First-principles data

DFT (r2SCAN) run on tetragonal GeSeTh (I4/mmm), Cl_{Se}, doped with 10% chlorine finished: a-axis lattice constant = 4.066 Å, lattice constant c = 17.56 Å, average distance from the impurity site to the 5 nearest atoms = 3.104 Å, ΔV/V (per-atom volumes) = -0.244 %
DFT (LDA) run on MnPSe3 (C2/m), sheet, 1 layer finished: electronic density of states near the Fermi level (within about 0.2 eV) = 0.346 states/eV per atom, spin polarization P close to the Fermi level = 39.95 %, maximum atom-resolved spin moment = 4.474 μ_B